DFT results

| compound | space group | case | theory | remark | result |
|---|---|---|---|---|---|
| ordered BeSe$_{0.5}$Te$_{0.5}$ | No. 115 | - | DD-r2SCANH | - | calculated energy band gap 3.1 eV |
| BaPdCdGa | No. 160 | uniaxial strain ε = +2% along [0001] | DFT-r2SCAN | - | cell parameter a 4.526 Å; unit-cell parameter c 18.08 Å; crystallographic density D$_x$ 6.614 g/cm^3; average distance from each atom to its closest neighbor 2.885 Å; shortest Cd–neighbor distance in the first coordination shell 2.824 Å; maximum first-shell Cd–neighbour separation r$_{max}$ 2.825 Å |
| HfSTe | No. 187 | - | r2SCAN+rVV10 | - | formation enthalpy -1.2 eV per atom |
| TaV$_4$W | No. 216 | - | DFT-PBEsol | - | room-temperature resistivity 12 μΩ·cm |
| MgLaAgGe$_2$ | No. 22 | - | DFT-PBEsol | - | DOS within ~0.4 eV of E$_F$ 0.447 states/eV per atom; maximum phonon frequency at Γ (simulation cell) 268.6 cm⁻¹ |
| Pd5Ag3 | Cmmm | +1.6% uniaxial strain along [010], other dimensions held | EAM (force field) | - | min. optical phonon freq. at Γ (imag. as negative) 76.46 cm⁻¹ |
| Hf$_2$Te$_2$SeS$_7$ | No. 1 | - | rVV10 | - | V/N 25 A^3/atom |
| Co$_2$Si | No. 225 | - | PET-OMat-S (machine-learned potential) | without LO-TO splitting | highest-frequency Γ mode without LO–TO splitting 416 cm⁻¹ |
| NaH2I | P21/m | - | rVV10 | - | min. optical phonon freq. at Γ (imag. as negative) -90.94 cm⁻¹ |
| alpha-N | No. 205 | under 4.5 GPa | HSE06+D3 | - | V/N 15 A^3/atom |
| Ba$_2$Nb$_2$O$_7$ | No. 12 | - | DFT-r2SCAN | - | calculated lowest direct bandgap 4.814 eV |
| CsRb$_3$Tl$_2$Ag$_2$Te$_4$ | No. 6 | at the lattice parameters of CsRb$_3$Tl$_2$In$_2$Te$_4$ | DFT-r2SCAN | without LO-TO splitting | highest-frequency Γ mode without LO–TO splitting 138 cm⁻¹ |